Calculated properties

Mn2CoGe in F-43m, -1.5% strain applied along the [001] axis by CHGNet 0.3.0 (machine-learned potential) → lowest q = 0 optical phonon frequency ν_opt (minus sign if imaginary) -50.67 1/cm
BaSr3Mg2Sb4 in Cm by PBEsol (remark: without LO-TO splitting) → maximum zone-center phonon frequency (no LO-TO splitting) 250 1/cm
V3Cu4 in P6/mmm by PBEsol (remark: without LO-TO splitting) → maximum zone-center phonon frequency (no LO-TO splitting) 332 1/cm
Ti3GeN2 in P63/mmc by r2SCAN+SOC → electronic DOS in a window of about ±0.4 eV centered on the Fermi energy 0.437 states/eV per atom
Au4AgSn3 in Pmm2 by optPBE-vdW → electronic DOS in a window of about ±0.2 eV centered on the Fermi energy 0.383 states/eV per atom
Rh2Au3 in I4/mmm by PBEsol → formation energy 0.19 eV atom⁻¹
ordered Mg0.5Zn0.5Te in P-4m2, 2:2 superlattice by LDA → theoretical band gap 1.45 eV
V2W3C5 in Amm2 by MACE-MPA-0 (machine-learned potential) → incompressibility 408 GPa